Task: estimate the r²SCAN result for Hg2Zn3S2Te3 (R3m) (-3% uniaxial strain along [1-100]).
Answer: E_strain 4.076 meV/atom and stress along the uniaxial loading direction (positive for tension) -1.557 GPa

Q: What does PBEsol give for Rh7Co (Fm-3m) (remark: not the ground state)?
A: The net magnetic moment μ is 0.39 Bohr magnetons per atom.

Task: estimate the r²SCAN result for VCo4Ga3 (Cmcm) (at 10 GPa).
Answer: net magnetic moment μ 0.26 Bohr magnetons per atom

Task: estimate the PBEsol result for Ir4Pt5 (I4/mmm).
Answer: cell volume per atom 14.6 Å3/atom

Q: What does MACE-MPA-0 (machine-learned potential) give for MgTiVO4 (Cm) (remark: not the ground state)?
A: The lowest optical-branch frequency at the BZ center (negative for an imaginary mode) is 51.66 1/cm.

Q: What does HSE06 give for Lu3PdNi2 (P4/mmm) (+1% biaxial strain in the (100) plane)?
A: The computed band gap E_g is 0.00 eV.

Task: estimate the HSE06 result for Pt3AgCu4 (Pmm2) (-2% uniaxial strain along [010]).
Answer: computed band gap E_g 0.00 eV

Q: What does r²SCAN give for InBi (P4/nmm) (+2.4% biaxial strain in the (110) plane)?
A: The strain perpendicular to the (110) plane is -1.972 %.

Q: What does PBEsol give for BaCa2GaO4F (I4/mcm) (-3% biaxial strain in the (001) plane, other dimensions held)?
A: The E_strain is 21.11 meV/atom and the average in-plane stress (σ_xx + σ_yy)/2 (tensile > 0) is -8.550 GPa.

Task: estimate the r2SCAN+rVV10 result for MgSn3O4 (P4mm).
Answer: computed minimum direct band gap 2.025 eV

Q: What does optB88-vdW give for NiCr2TiO6 (R3) (remark: doubtful: it includes the strain energy of another functional's geometry)?
A: The E_f is -2.43 eV atom⁻¹.

Task: estimate the PBEsol result for A15 V3Ga (Pm-3n) (spins alternating (111) planes) (remark: doubtful).
Answer: largest atomic spin magnetic moment 0.000 Bohr magnetons